Calculations on the W_Nb defect in monoclinic NbMo₅ in #12 (substitution level 1/6) with MACE-MPA-0 (machine-learned potential) yield a substitution energy of 0.26 eV.

Calculations on the Y_Yb defect in hexagonal YbPdPb in #189 (substitution level 1/9) with PET-OMat-S (machine-learned potential) yield a substitution energy of -0.12 eV.

Calculations on Ge substituting for In in wolframite InTaO4 in P2/c (1 in 4) with vdW-DF (remark: doubtful: it includes the strain energy of another functional's geometry) yield a substitution energy of 2.05 eV.

With HSE06 hybrid DFT, we obtain for the Si_Ga defect in hexagonal Au₂Ga₂Sn in #194 (substitution level 1/12) (remark: doubtful: it includes the strain energy of another functional's geometry) a substitution energy of 0.78 eV.

With r2SCAN meta-GGA, we obtain for the Cd_Sb defect (9-fold site) in hexagonal BaPd₆Sb₄ in #187 (substitution level 1/12) a substitution energy of 0.45 eV.

With r2SCAN meta-GGA, we obtain for the I_Te defect (site 2 of 2) in trigonal W₂S₂SeTe in #156 (substitution level 1/6) (remark: doubtful: it includes the strain energy of another functional's geometry) a substitution energy of 0.99 eV.

With DFT-LDA, we obtain for Hg substituting for Cu in CuCdAlTe3 in Cm (1 in 6) (remark: doubtful: it includes the strain energy of another functional's geometry) a substitution energy of 0.79 eV.

With r2SCAN+rVV10, we obtain for the F_S defect (site 1 of 2) in orthorhombic BaSr₂S₃ in #71 (substitution level 1/15) a substitution energy of -0.50 eV.